Calculated properties

With ωB97X-D3(BJ), we obtain for the transition state of the gas-phase ligand exchange Ni(CH2CHCH2)Cp + BCl3 → NiCpCl + BCl2CH2CHCH2 (S = 0 pathway, step 1 of 2) (remark: spin-contaminated) a d(B–C) for the bond formed by the reaction of 1.62 angstrom and a B-C MBO (bond formed on reaction) of 0.93.